Calculated properties

* body-centered cubic Na: rVV10 average DOS within approximately ±0.2 eV of the Fermi level 0.453 states/eV per atom, average vF 10.68 10⁵ m/s
* TaNbO₄ (Cmmm): DFT (PBE) average DOS within approximately ±0.2 eV of the Fermi level 0.473 states/eV per atom
* NiTaNbMo3 (Cmm2), on the lattice of TiTaNbMo3: DFT (PBEsol) average DOS within approximately ±0.2 eV of the Fermi level 0.810 states/eV per atom
* MnFeAl₂ (P4/mmm): DFT (PBE) average DOS within approximately ±0.2 eV of the Fermi level 0.925 states/eV per atom, average vF 2.438 10⁵ m/s, spin polarization near EF -74.99 %, largest local magnetic moment (spin contribution) 2.111 μ_B
* SnGe₂Si₅ (P3m1), under biaxial strain of -1.6% in the (0001) plane: PBEsol+SOC average DOS within approximately ±0.2 eV of the Fermi level 0.131 states/eV per atom
* SnTa4C3Ge2 (P3m1): DFT (PBE) average DOS within approximately ±0.2 eV of the Fermi level 0.498 states/eV per atom
* Fe₂RhNi (P4/mmm), under uniaxial strain of +1.5% in the [001] direction: WC average DOS within approximately ±0.2 eV of the Fermi level 1.077 states/eV per atom, spin polarization near EF -73.66 %, largest local magnetic moment (spin contribution) 3.183 μ_B
* Sc₅N₄P (C2/m): SCAN average DOS within approximately ±0.2 eV of the Fermi level 0.100 states/eV per atom